Calculated properties

We ran r²SCAN on r²SCAN+rVV10 geometries on a surface O atom (bonded to 3 Hf, and to Hf of the adsorbate; 1.4 Å below the adsorbate-free surface's top heavy atom) beside reacted HfBr4 (split into Br3Hf (on Hf and O) and Br (on Hf)) on hydroxylated monoclinic HfO2(-111) surface (2.3 terminal OH/nm², 2.3 bridging OH/nm²) (surface coverage 0.76 nm⁻²) (remark: other products may be lower) and found that its initial-state Bader charge of O (no core hole) is -1.33 e and its atoms-in-molecules (AIM) charge on O with the core vacancy present and its charge counted is -0.82 e.